Simulation summary

Crystal & Symmetry & Case & Functional & Remark & Result \\
\hline
non-crystalline Si$_{88}$H$_{12}$ (density 2.167 g/cm³) & - & - & r2SCAN+rVV10 & a learned potential made the glass & mean coordination number 3.988 \\
orthorhombic Ni$_4$CuZn & Cmmm & - & r2SCAN + SOC & - & magnetocrystalline anisotropy constant 0.46 MJ/m³; E$_{MCA}$ 0.047 meV per magnetic atom \\
monoclinic NbVO$_4$ & P2$_1$/c & - & r2SCAN + SOC & - & magnetocrystalline anisotropy constant 0.048 MJ/m³; E$_{MCA}$ 0.020 meV per magnetic atom \\
ilmenite-type lithium niobate & - & F substituting for O & r2SCAN with HSE06 band edges & - & donor level (0/+) below E$_c$ 1.27 eV \\
monoclinic HfAuZn$_{11}$ & C2/m & - & DFT-r2SCAN & - & asymmetry parameter of the electric field gradient at Hf 0.39; electric field gradient (EFG) V$_{zz}$ at gold nuclei 7.91 ×10²¹ V/m²; asymmetry parameter of the electric field gradient at Au 0.77 \\
orthorhombic Sr$_3$Pd$_3$Zn$_8$ & Immm & - & DFT-r2SCAN & - & elastic anisotropy (universal index) 1.7 \\
monoclinic Ca$_8$IrAu$_2$ & Cm & - & DFT-r2SCAN & - & Au quadrupolar coupling magnitude 239 MHz; frequency of the uppermost Au NQR line 131 MHz \\
tetragonal Ba$_8$Ag$_5$Au & I$\bar{4}$ & - & DFT-r2SCAN & - & electric field gradient (EFG) V$_{zz}$ at gold nuclei -23.0 ×10²¹ V/m²; asymmetry parameter of the electric field gradient at Au 0.00; Au quadrupolar coupling magnitude 304 MHz; frequency of the uppermost Au NQR line 152 MHz \\